Computed values

Crystal, System, Theory, Remark, Result
gas-phase ligand-exchange reaction Nb(CH3O)5 + AlCl3 → Nb(CH3O)4Cl + Al(CH3O)Cl2, -, PW6B95-D3(BJ)//ωB97X-D3(BJ), not checked against measurements, molar reaction enthalpy ΔrH at T = 298 K -23.5 kJ/mol
gas-phase ligand-exchange reaction Ti(CH3)Cl3 + SiH2Cl2 → TiH(CH3)Cl2 + SiHCl3, -, r²SCAN-D4//ωB97X-D3(BJ), not checked against measurements, molar reaction enthalpy ΔrH at T = 298 K 106.3 kJ/mol
gas-phase ligand-exchange reaction WH(O)F3 + BH3 → WH2(O)F2 + BH2F, -, PW6B95-D3(BJ)//ωB97X-D3(BJ), not checked against measurements, molar reaction enthalpy ΔrH at T = 298 K -36.4 kJ/mol
gas-phase ligand-exchange reaction HfCl4 + GeH4 → HfHCl3 + GeH3Cl, -, PBE0-D3(BJ)//ωB97X-D3(BJ), not checked against measurements, molar reaction enthalpy ΔrH at T = 298 K 133.3 kJ/mol
gas-phase abstraction Ti(CH3CH(CH3)O)4 + CH3 → Ti(CH3CH(CH2)O)(CH3CH(CH3)O)3 + CH4, -, ωB97M-V//ωB97X-D3(BJ), this method missed its lab check on transition metals' reaction enthalpies, molar reaction enthalpy ΔrH at T = 298 K -9.2 kJ/mol; Gibbs free energy of the products relative to the reactants at 100 °C and 1 bar -9.1 kJ/mol; Gibbs free energy of the products relative to the reactants at 200 °C and 1 bar -9.1 kJ/mol; Gibbs free energy of the products relative to the reactants at 300 °C and 1 bar -9.1 kJ/mol; Gibbs free energy of the products relative to the reactants at 400 °C and 1 bar -9.1 kJ/mol
gas-phase protolysis NiCp(NO) + CH3OH → Ni(CH3O)(NO) + CpH, -, PBE0-D3(BJ)//ωB97X-D3(BJ), the same calculation in ωB97M-V missed its lab check on transition metals' reaction enthalpies; spin-contaminated, molar reaction enthalpy ΔrH at T = 298 K 117.1 kJ/mol
protolytic cleavage of a ligand from HfI4 by (CH3)2NNH2 yielding Hf(CH3N(CH3)NH)I3 and HI in the gas phase, -, PBE0-D3(BJ)//ωB97X-D3(BJ), the same calculation in ωB97M-V missed its lab check on transition metals' reaction enthalpies, molar reaction enthalpy ΔrH at T = 298 K -1.4 kJ/mol
gas-phase protolysis Ru(Me-amd)2(CO)2 + HI → Ru(Me-amd)I(CO)2 + HMe-amd, "HMe-amd: N,N'-dimethylacetamidine, Me-amd: N,N'-dimethylacetamidinate", ωB97M-V//ωB97X-D3(BJ) (ωB97X-V for some structures), this method missed its lab check on transition metals' reaction enthalpies, molar reaction enthalpy ΔrH at T = 298 K -6.5 kJ/mol; Gibbs free energy of the products relative to the reactants at 100 °C and 1 bar -25.7 kJ/mol; Gibbs free energy of the products relative to the reactants at 200 °C and 1 bar -32.2 kJ/mol; Gibbs free energy of the products relative to the reactants at 300 °C and 1 bar -38.8 kJ/mol; Gibbs free energy of the products relative to the reactants at 400 °C and 1 bar -45.6 kJ/mol
the gas-phase protolysis Ta(CH3)(NH2)2Cl2 + NH3 → Ta(NH2)3Cl2 + CH4, -, PBE0-D3(BJ)//ωB97X-D3(BJ), the same calculation in ωB97M-V missed its lab check on transition metals' reaction enthalpies, molar reaction enthalpy ΔrH at T = 298 K -104.4 kJ/mol
the gas-phase ligand exchange MoH(O)2I + SiH4 → MoH2(O)2 + SiH3I, -, PW6B95-D3(BJ)//ωB97X-D3(BJ), not checked against measurements, molar reaction enthalpy ΔrH at T = 298 K 77.4 kJ/mol
gas-phase abstraction Si(CH3)3(N(CH3)2) + CF3 → Si(CH2)(CH3)2(N(CH3)2) + CHF3, -, CCSD(T)//ωB97X-D3(BJ), -, molar reaction enthalpy ΔrH at T = 298 K -25.7 kJ/mol
reaction of Ti(CH3O)Cl3 with CH3OH to form Ti(CH3O)2Cl2 and HCl in the gas phase, -, PBE0-D3(BJ)//ωB97X-D3(BJ), the same calculation in ωB97M-V missed its lab check on transition metals' reaction enthalpies, molar reaction enthalpy ΔrH at T = 298 K 2.8 kJ/mol